Calculated properties

La-Gd-Cd compound LaGdCd6 (P-6m2, no. 187)
functional: HISS
remark: doubtful: it includes the strain energy of another functional's geometry
enthalpy of mixing ΔH_mix from the P63/mmc end members GdCd3 and LaCd3: 7.526 meV atom⁻¹